DFT results

| Crystal | Symmetry | Case | Functional | Remark | Result |
|---|---|---|---|---|---|
| Ca3W2N6 | I4/mmm | - | HSE06 | - | calculated electronic band gap 0.0 eV |
| TiNb$_3$S$_8$ | R3m, no. 160 | - | r²SCAN | doubtful: it includes the strain energy of another functional's geometry | E$_f$ -1.3 eV/atom |
| SnCdSeTe | P63mc | on the lattice of SnZnSeTe | RS-DDH | - | calculated electronic band gap 0.7 eV |
| Ge$_3$Ga$_3$Sb$_3$SeS$_2$ | P31m, no. 157 | +2% uniaxial strain along [11-20] | HISS | - | calculated minimum direct energy gap 1.019 eV |
| TeSe$_2$ | C2, no. 5 | - | r2SCAN+D3(BJ) | - | atomic volume 29 Å³/atom |
| AuGeAs | R3m | - | HSE06 | - | calculated minimum direct energy gap 1.972 eV; harmonic average of the effective mass of holes over crystal directions 0.219 m₀ |
| Nb$_5$Ag | P4/mmm, no. 123 | - | HSE06 | - | atomic volume 18 Å³/atom |
| CuNiZn$_2$ | P4/mmm, no. 123 | - | PBEsol | - | D(E) averaged from about 0.2 eV below to about 0.2 eV above E$_F$ 0.431 states/eV per atom; mean Fermi velocity ⟨v$_F$⟩ 6.455 10⁵ m/s; orientationally averaged unscreened plasma frequency 7.284 eV; basal-plane Drude plasma energy ħω_p 6.960 eV; c-axis Drude plasma frequency 7.893 eV; directionally averaged resistivity–mean free path product 7.133 10⁻¹⁶ Ω m² |
| MgCoNi$_2$C | P4/mmm, no. 123 | - | AM05 | - | E$_f$ -0.2 eV/atom |
| TaVSe5 | P-1 | - | TASK | - | calculated electronic band gap 0.0 eV |
| KNa2N9 | C2/m | - | PET-OMat-S (machine-learned potential) | - | E$_f$ -0.2 eV/atom |
| CaCu4P2 | R-3m | - | r2SCAN+SOC | - | atomic volume 15 Å³/atom |
| AuCu$_2$PSe$_4$ | I$\bar{4}$2m, no. 121 | on the lattice of AgCu2PSe4 | vdW-DF-cx | doubtful: the gap is so narrow that the bands may be crossed or inverted | calculated electronic band gap 0.1 eV |
| Pb$_3$Mg$_2$Se$_2$Te$_3$ | Imm2, no. 44 | - | PET-MAD-S 1.6 (machine-learned potential) | - | E$_f$ -0.8 eV/atom |
| YCuBC | P4/nmm, no. 129 | - | r2SCAN+SOC | - | D(E) averaged from about 0.2 eV below to about 0.2 eV above E$_F$ 0.251 states/eV per atom |
| Ca$_2$Zn$_2$S$_3$Se | Pm, no. 6 | - | PBEsol | - | frequency of the lowest Γ-point optical mode (negative values denote imaginary frequencies) 41.78 cm-1; average high-frequency dielectric constant 5.396; direction-averaged n(0) 2.323 |